{"formula": "Al₇BN₈", "sg": "Cm", "case": "Zr at the Al position, ordered alloy, Wyckoff position 4b, coordinated by 4 N at an average distance of 1.90 Å", "xc": "hybrid DFT (HSE06)", "remark": "a charge may not be stable; the carriers may be the host's own; a further charge may be stable; this method missed its lab check", "lowest value of q among the stable charge states [e]": -3}